Formula  Space group  Functional  Average volume per atom [A^3/atom]
trigonal sodium calcium uranium phosphide Na13Ca2U2P3  P-3m1, #164  r2SCAN  35.4
rhombohedral U2Ir3Zn14 intermetallic  R-3m, #166  PBE  16.2